First-principles data

- initially clean m-HfO2(001) with 8.5 HCl/nm² adsorbed (rearranged structure), reaction HCl(g) → HCl(surface, split or whole), cell area 1.05 nm²: RPBE//r²SCAN+rVV10 (remark: not checked against measurements; a rebuilt layer, which a real surface needn't reach) mean reaction energy between zero coverage and this coverage -0.56 eV, average ΔE of reaction over the coverage range from 5.7 per nm² to the present coverage -0.19 eV
- amorphous SiO2 with 4.1 OH per nm², band of the antisymmetric C-H stretch of CH3 bonded to N (4 modes per cell) at the reacting site after the step O-H* + O-Hf(NEtMe)3* → (O)2Hf(NEtMe)2* + HNEtMe (earlier: Hf(NEtMe)4 binds at O-H and loses NEtMe as HNEtMe), 1.5 nm² cell: r²SCAN+rVV10 (remark: not checked against measurements; one small patch, and a learned potential made the glass; the product may have lower forms) IR intensity per cell from the dynamic dipole normal to the surface 64 km/mol
- a-InZnO (In:Zn = 1:3), Zn atom (bonded to 5 O at 2.00 to 2.17 Å), melt-quench model no. 1, without defects: LAK on r²SCAN geometries (remark: such values missed their lab check; a learned potential made the glass) C_Q(⁶⁷Zn) 17.3 MHz
- free pair of neutral xenon and tantalum atoms, lowest potential curve found, separated-atom asymptote set to zero: scalar-relativistic LDA (remark: not checked against measurements) interaction energy at a separation of 0.4 Å 8435.0 eV, interaction energy at a separation of 0.45 Å 5824.5 eV, interaction energy at a separation of 0.5 Å 4157.9 eV, interaction energy at a separation of 0.6 Å 2276.0 eV, interaction energy at a separation of 0.7 Å 1302.4 eV, interaction energy at a separation of 0.8 Å 772.4 eV
- the aqueous equilibrium [Fe(CH3N5)(OH)(H2O)4]²⁺ + CH2N5⁻ ⇌ [Fe(CH3N5)2(OH)2(H2O)2]⁺ + H2O, ligand, in any protonation state: 5-aminotetrazolate: PBE0-D3(BJ)/SMD//B3LYP-D4 with no outer waters (remark: the same calculation in ωB97M-V/SMD missed its lab check; the method's mean absolute error on like measurements is 8.8 log units) log₁₀ K_bind (25 °C) 10.2
- Al(N(CH3)2)(C2H5)2 adsorbed at the (110) face of Al3Ta with Al termination: rev-vdW-DF2 (remark: some starts fell apart, so it may be short-lived) Al–N bond distance in the adsorbate 2.00 Å, r_max(C–N), adsorbate-internal bonds 1.48 Å
- an α-In2Se3-type monolayer of In2Se3, at +4% biaxial strain, relaxed from a polar start, fourfold metal below and sixfold above: HSE06 on r²SCAN+rVV10 geometries (remark: not checked against measurements) P_2D (out of plane, positive upward) -11.56 pC/m, vacuum-to-vacuum electrostatic potential step (top minus bottom) -1.305 V
- rutile TiO2 (P42/mnm), vacancy of Ti, charge -3, spin 1/2, about C1 symmetry, nucleus: Ti with 6 O at 1.75 to 2.14 Å, 1.98 Å from the atom with the most spin: DD-PBE0 on HSE06 geometries (remark: this charge is never the stable one) isotropic HFCC of titanium-47 3.73 MHz, titanium-47 axial hyperfine parameter b, defined by A∥ = a + 2b 0.20 MHz, Voronoi spin population of the atom -0.025 electrons
- low-density a-InGaZnO4 (ρ = 5.53 g/cm³), In atom (neighbours O at 2.02, 2.05, 2.13, 2.14 and 2.62 Å; nearest metal Zn at 3.08 Å; 2.41 Å from the defect) at an O vacancy (charge +2; the missing O was bonded to 3 In and 1 Zn; nearest metals In at 2.2 Å, In at 2.4 Å, In at 2.8 Å, In at 3.3 Å and Zn at 3.5 Å): r²SCAN (remark: not checked against measurements; a learned potential made the glass; includes a lasting rearrangement of the glass; without the cell's charged background, about 0.2 eV higher per unit of positive charge; with the core hole its sign may differ) In 1s binding energy shift without final-state effects, relative to the In average in the defect-free film 0.18 eV, In 1s binding energy shift without final-state effects, relative to the same atom in the absence of the defect 0.55 eV
- gas-phase ion-pair formation e⁻ + Ir(cod) → Ir⁻ + cod⁺ + e⁻, cod: 1,5-cyclooctadiene: ωB97M-V//ωB97X-D3(BJ) (remark: not checked against measurements) thermochemical onset at 0 K 10.13 eV
- W at the (10-11)[1-210] symmetric tilt grain boundary in hcp Ru, one solute atom per 0.66 nm²: RPBE (remark: only its sign in r2SCAN was checked against measurements) Δ(2γ_int) per solute atom in the Rice-Wang model, solute at its most stable site on either fracture surface (negative = embrittling) -0.09 eV
- cubic diamond (C), Mn on C's site, charge +1, 2 unpaired electrons, no free-carrier scattering: PBEsol (partly with r²SCAN force constants) + T-matrix and Boltzmann transport (remark: the same calculation in r2SCAN missed its lab check on dopants that give free carriers; leaves out scattering by the defect's spin or reorientation; rough, as it's largely extrapolated to long waves; from a small supercell, whose images affect the defect strongly) 300 K lattice thermal conductivity at a defect density of 1E21 cm-3 167 W m⁻¹ K⁻¹